DFT results

pristine Si(001)(2×1), band of the skeletal bend at C bonded to four Si (mixed with the motion of the slab's own bonds; one mode per cell) at the reacting site after the step Si2H6(g) → Si2H5* + H* (at the two atoms of one dimer (bare Si and bare C)), cell area 2.4 nm²
functional: r2SCAN+rVV10
remark: not checked against measurements; this method's intensities are noisy on Si and Ge, and weak ones by twofold or more; the product may have lower forms
out-of-plane IR intensity per cell: 0.1 km/mol

bixbyite In2O3(111) hydroxylated to 3.4 bridging OH groups per nm², band of the antisymmetric Hf-Cl stretch of Cl bonded to Hf (mixed with the skeletal bend at In bonded to six O; antisymmetric In-O stretch of OH bonded to three In; the lower in wavenumber of 2 such; one mode per cell) at the reacting site after the step O-H* + HfCl4 → O-HfCl3* + HCl, cell area 1.8 nm²
functional: rev-vdW-DF2
remark: not checked against measurements; noisy force constants; the product may have lower forms; less sure, as it couples to atoms that were held
out-of-plane IR intensity per cell: 1.0 km/mol